Simulation summary

HfSnO4 in P-421m, (100) surface, 4.8 Å film; MACE-MPA-0 (machine-learned potential); γ_surf: 1.07 J m⁻²
rhombohedral Ti₂Pt₂GeSi in No. 160, (112̄0) surface plane, 6.2 Å film; r2SCAN meta-GGA; γ_surf: 2.21 J m⁻²
B2 ScAg, (110) surface plane, 9.6 Å film; r2SCAN+rVV10 (remark: doubtful: it includes the strain energy of another functional's geometry); γ_surf: 1.41 J m⁻²
tetragonal NiAgCu₂ in No. 99, (110) surface plane, 3.8 Å film; MACE-MPA-0 (machine-learned potential); γ_surf: 1.24 J m⁻²
chalcopyrite Ga₂PAs in No. 122, (110) surface plane, 5.9 Å film; DFT (PBEsol); γ_surf: 0.84 J m⁻²
BaBiO2Br in I4mm, (100) surface, 6.1 Å film; DFT (PBEsol); γ_surf: 0.75 J m⁻²
WZ GaAs, (101̄0) surface plane, 10.5 Å film; DFT-LDA (remark: doubtful: it includes the strain energy of another functional's geometry); γ_surf: 0.70 J m⁻²; vs experimental value: GaAs (F-43m): surface energy = 0.87 J/m² ((110) face, fracture energy, fracture experiments)
B2 NiMn in Pm-3m, (110) surface, 10.3 Å film; r2SCAN meta-GGA (remark: doubtful: it includes the strain energy of another functional's geometry); γ_surf: 2.03 J m⁻²
bcc W, (110) surface plane, 17.9 Å film; DFT (PBE) (remark: doubtful: it includes the strain energy of another functional's geometry); γ_surf: 3.20 J m⁻²; vs experimental value: W (bcc, Im-3m): mean surface energy = 2.8 J/m²
NaCl-type LiH, (110) surface plane, 11.4 Å film; DFT-LDA (remark: doubtful: it includes the strain energy of another functional's geometry); γ_surf: 0.88 J m⁻²
tetragonal TiNbO₄ in No. 119, (100) surface plane, 3.9 Å film; RPBE (remark: doubtful: it includes the strain energy of another functional's geometry); γ_surf: 0.39 J m⁻²
monoclinic B₃Al₂As₅ in No. 5, (100) surface plane, 16.5 Å film; DFT (PBE); γ_surf: 1.29 J m⁻²